Simulation summary

Compound & Space group & Case & Theory & Remark & Result \\
\hline
LaTiSi & #129 & - & DFT (r2SCAN) & - & volume per atom 22.8 Å3/atom \\
BaCu₂O₂ & #141 & sheared by +6.75% between the [001] and [100] axes & hybrid DFT (HSE06) & - & calculated E_gap 2.53 eV \\
Mo2GaC & P-6m2 & - & DFT (r2SCAN) & - & resistivity–mean free path product in the basal plane 8.929 10⁻¹⁶ Ω m²; ρλ along the c-axis 19.65 10⁻¹⁶ Ω m²; relative energy E_rel (reference: R3m structure) 60.64 meV/atom \\
NbPtAl₂ & #123 & -1.5% [001] uniaxial strain & hybrid DFT (HSE06) & - & min. optical phonon freq. at Γ (imag. as negative) 98.87 1/cm \\
Cs2Ba2AsSb & P4mm & - & PET-OMAD-S (machine-learned potential) & - & compression modulus 13 GPa \\
Ta2WMo3 & Amm2 & - & vdW-DF3-opt2 & doubtful: it includes the strain energy of another functional's geometry & formation energy -0.09 eV atom⁻¹ \\
TaMo₂ & #129 & - & PET-MAD-S 1.6 (machine-learned potential) & - & formation energy -0.08 eV atom⁻¹ \\
Ag₃AlGa₂O₆ & #12 & - & r2SCAN+D3(BJ) & - & formation energy -1.69 eV atom⁻¹ \\
LaLu2NO2 & P-3m1 & - & r2SCAN+SOC & - & volume per atom 14.3 Å3/atom \\
FrRb₂TaO₄ & #121 & +2% biaxial strain parallel to (001) & r2SCAN+D3(BJ)-ATM & - & min. optical phonon freq. at Γ (imag. as negative) 28.69 1/cm; average high-frequency dielectric constant 2.709; isotropically averaged refractive index n(λ → ∞) 1.646; optical birefringence (extraordinary minus ordinary) 0.007 \\
HfIn2Al & I-4m2 & - & DFT (r2SCAN) & - & min. optical phonon freq. at Γ (imag. as negative) 72.52 1/cm \\
TiNbPd₂ & #123 & - & DFT (r2SCAN) & without LO-TO splitting & highest phonon wavenumber at q = 0 (without LO–TO splitting) 264 1/cm \\
NaLi₂As & #225 & - & PET-OMat-S (machine-learned potential) & - & min. optical phonon freq. at Γ (imag. as negative) 145.8 1/cm \\
NbGa & #63 & - & DFT (r2SCAN) & - & volume per atom 16.5 Å3/atom \\
MgAlIn₂ & #119 & +1.5% biaxial strain parallel to (001) & DFT (r2SCAN) & - & unit-cell parameter a 4.433 angstrom; length of lattice vector c 9.098 angstrom; density 5.219 g cm⁻³; average distance from each atom to its closest neighbor 3.134 angstrom; minimum first-shell distance around Mg 3.134 angstrom; maximum first-shell bond length around magnesium 3.176 angstrom \\
RhPt₅ & #123 & - & WC & - & D(E) averaged from about 0.4 eV below to about 0.4 eV above E_F 1.554 states/eV per atom \\
Cs₄BiAsSb₄ & #42 & - & hybrid DFT (HSE06) & - & formation energy -0.42 eV atom⁻¹ \\
Sr2CdBi2 & Cmc21 & - & SOGGA11 & - & formation energy -0.83 eV atom⁻¹ \\
IrSn₂ & #225 & - & vdW-DF3-opt1 & - & D(E) averaged from about 0.4 eV below to about 0.4 eV above E_F 0.445 states/eV per atom \\
NaY2AgSe4 & P2/m & -1% uniaxial strain along [010] & r2SCAN0 & - & volume per atom 24.5 Å3/atom \\
K₂ScInCl₆ & #148 & - & MACE-MPA-0 (machine-learned potential) & - & volume per atom 32.4 Å3/atom \\
Nb₃W₅ & #25 & - & BLYP & doubtful: it includes the strain energy of another functional's geometry & formation energy 0.09 eV atom⁻¹ \\
Cu₂GeTe₃ & #44 & -2.25% [001] uniaxial strain, lateral dimensions fixed & optB86b-vdW & - & D(E) averaged from about 0.2 eV below to about 0.2 eV above E_F 0.174 states/eV per atom \\
LuMo₅ & #123 & +1% [100] uniaxial strain, lateral dimensions fixed & hybrid DFT (HSE06) & without LO-TO splitting & highest phonon wavenumber at q = 0 (without LO–TO splitting) 276 1/cm \\
LaYCu₂O₂Te₂ & #99 & - & hybrid DFT (HSE06) & - & unit-cell parameter a 4.079 angstrom; length of lattice vector c 9.443 angstrom; density 6.788 g cm⁻³; average distance from each atom to its closest neighbor 2.481 angstrom \\
Ca₂IrPtZn & #8 & - & hybrid DFT (HSE06) & - & volume per atom 20.7 Å3/atom \\
CdHgSeTe & #160 & (0001)-plane biaxial strain: +3%, cell clamped out of plane & Stillinger-Weber (force field) & - & strain energy per atom 18.17 meV/atom; half-trace of the in-plane stress tensor (compression negative) 2.988 GPa \\
Zr₃RhGa₃Ge₂ & #189 & - & hybrid DFT (HSE06) & - & D(E) averaged from about 0.2 eV below to about 0.2 eV above E_F 0.601 states/eV per atom \\
Be₄Te₃Se & #38 & +3% biaxial strain parallel to (010) & hybrid DFT (HSE06) & - & min. optical phonon freq. at Γ (imag. as negative) 34.69 1/cm \\
PdSiS₃ & #12 & - & r2SCAN+rVV10 & - & mean interatomic distance between silicon and its 4 nearest neighbouring atoms 2.146 angstrom \\
BaSrMgMoO₆ & #216 & - & hybrid DFT (HSE06) & - & calculated minimum direct band gap 3.601 eV; polycrystalline shear modulus in the Voigt-Reuss-Hill approximation 83.93 GPa; Hill-averaged Young's modulus 209.2 GPa; elastic constant C11 230.8 GPa; elastic constant C12 90.81 GPa; elastic constant C44 94.74 GPa \\
Ta₄ZnC₂P & #187 & - & MACE-MPA-0 (machine-learned potential) & - & min. optical phonon freq. at Γ (imag. as negative) 64.35 1/cm \\